First-principles data

With r²SCAN, we obtain for EuNbO4 (I41/a) a magnetization of 0.91 T.

With r²SCAN, we obtain for Ag8Te (I4/mmm) a G of 22.1 GPa, an elastic modulus of 61.2 GPa, a lateral contraction ratio ν of 0.38, a density ρ of 9.84 g/cc, a bulk modulus of elasticity of 88.6 GPa and a universal anisotropy index (5G_V/GR + KV/KR − 6) of 0.53.

Calculations on Rb3YAs2S8 (P2_1) with r2SCAN+rVV10 yield a convex hull distance ΔE_hull of 0.0 meV atom⁻¹, a cohesive energy per atom of 3.78 eV atom⁻¹ and a density ρ of 3.25 g/cc.

With r2SCAN+rVV10, we obtain for C26H30Cu2N4O10 (P-1) a mean combined spin moment of each Cu atom and the polarization it induces of 1 μ_B.

Calculations on AuAl (P2_1/m) with r²SCAN (remark: metallic, and in good metals electrons carry most of the heat) yield a carrier thermal conductivity LσT at room temperature calculated with PBEsol of 69 W/(m·K), a Pugh ratio (K/G) of 2.93, a compressional wave velocity of 3.96 km s⁻¹, a shear-wave speed cs of 1.92 km s⁻¹, an average sound speed v_avg of 2.16 km s⁻¹, a Debye temp. of 249 K and a κL,min of 0.65 W/(m·K).

Calculations on CaThB8 (Cmmm) with r²SCAN yield a DOS at the Fermi level (SOC included) of 0.16 per eV per atom.

With r²SCAN, we obtain for TaRhSi (Pnma) an interband imaginary permittivity ε″ at 3 eV of 17 and an interband imaginary permittivity ε″ at 5 eV of 9.3.

Calculations on YSc3O6 (Ia-3) with r²SCAN yield an electron effective mass of 1.10 m0.

Calculations on LuPuO4 (P4/mmm) with r2SCAN shifted to the HSE06 gap yield a computed energy difference ΔE (absorption onset minus band gap) of 0.48 eV, an E_onset (direct absorption, α = 10/μm) of 2.13 eV, an optical absorption coefficient for vertical transitions at a wavelength of 589 nm of 8.0 per μm and an ideal solar cell efficiency for a 0.5 μm thick absorber with direct absorption only of 19.4 %.

With r2SCAN+rVV10, we obtain for FrSb2 (C2/m) an atomic volume of 44.4 Å³ per atom.

With r²SCAN, we obtain for Ba2Pt7O18 (P-1) a Pugh ratio (K/G) of 1.97, a compressional wave velocity of 4.95 km s⁻¹, a shear-wave speed cs of 2.72 km s⁻¹, an average sound speed v_avg of 3.03 km s⁻¹, a Debye temp. of 393 K and a κL,min of 1.1 W/(m·K).

Calculations on MgRhIn3 (Cmcm) with r²SCAN yield a real part ε1 of the complex permittivity for 633 nm light of -12 and an imaginary permittivity ε″ at 633 nm of 21.

With r²SCAN, we obtain for ScMo2Al4 (I4/mmm) an atomic volume of 16.5 Å³ per atom.

With r²SCAN, we obtain for Nb3Fe7CoAl (P3m1) (remark: metallic, and in good metals electrons carry most of the heat) a Pugh ratio (K/G) of 2.04, a compressional wave velocity of 6.06 km s⁻¹, a shear-wave speed cs of 3.30 km s⁻¹, an average sound speed v_avg of 3.68 km s⁻¹, a Debye temp. of 462 K and a κL,min of 1.3 W/(m·K).

With r²SCAN, we obtain for KC2N3 (P2_1/c) an E(VB) − E(VB−1) of 0.00 eV.

With r2SCAN+U, we obtain for Rb3Mn2PaO8 (C2) an electron effective mass of 12.00 m0.

Calculations on Ca2IrB (R3m) with r2SCAN+rVV10 yield a volume-normalized absorption cross section of a small nanosphere in water (400–700 nm) of 21 μm²/μm³ and a volume-normalized absorption cross section of a small nanosphere in water (700–1350 nm) of 10 μm²/μm³.

Calculations on Nb6O13 (C2/m) with r²SCAN yield an interband imaginary permittivity ε″ at 0.5 eV of 8.0, an interband imaginary permittivity ε″ at 0.75 eV of 12, an interband imaginary permittivity ε″ at 1 eV of 7.5, an interband imaginary permittivity ε″ at 1.25 eV of 5.8, an interband imaginary permittivity ε″ at 1.5 eV of 5.9 and an interband imaginary permittivity ε″ at 2 eV of 3.7.

Calculations on C10H20O2Si (P-1) with r2SCAN+rVV10 shifted to the HSE06 gap yield a refractive index at 589 nm at 25° to the c axis of 1.61, a n (λ = 589 nm, E at 32° to a) of 1.62 and a n(589 nm) at 29° from the b axis of 1.63.

Calculations on Y2O2Se (P-3m1) with r²SCAN yield a stiffness coefficient c11 of 198 GPa, a stiffness coefficient c12 of 81.8 GPa, a stiffness coefficient c13 of 73.3 GPa, a stiffness coefficient c33 of 207 GPa, a stiffness coefficient c44 of 78.7 GPa and a stiffness coefficient c14 of 2.0 GPa.

Calculations on Np2H2SeS (P-3m1) with r²SCAN yield a Np 6d electron count per atom (filled states) of 2.0, a Np 5f electron count per atom (filled states) of 4.2, a centre of gravity of the occupied Np 5f states with respect to the top of the valence band of -0.42 eV, a H 1s electron count per atom (filled states) of 1.1, a centre of gravity of the occupied H 1s states with respect to the top of the valence band of -3.72 eV and a Se 4p electron count per atom (filled states) of 4.4.

Calculations on Tc2O5F4 (P21/c) with r2SCAN+rVV10 yield a Tc 4d electron count per atom (filled states) of 4.1, a centre of gravity of the occupied Tc 4d states with respect to the top of the valence band of -4.71 eV, an O 2p electron count per atom (filled states) of 4.4, a centre of gravity of the occupied O 2p states with respect to the top of the valence band of -2.10 eV, a F 2p electron count per atom (filled states) of 5.5 and a centre of gravity of the occupied F 2p states with respect to the top of the valence band of -3.18 eV.

Calculations on Sc6Ge2AsS3 (C2/m) with r²SCAN yield an interband imaginary permittivity ε″ at 3 eV of 9.6 and an interband imaginary permittivity ε″ at 5 eV of 7.0.

Calculations on Ce2CoRu (Pmmn) with r²SCAN yield a modulus of the ruthenium nuclear quadrupole coupling e²Qq/h of 239 MHz and a position of the highest-frequency peak in the ruthenium NQR spectrum of 69.2 MHz.